Calculated properties

Formula	Symmetry	Theory	Softest optical mode frequency at q = 0 (negative if unstable) [cm⁻¹]
Sc2B3N5	Imm2, No. 44	PBEsol	135.5
CsI	P63/mmc	PBEsol	39.93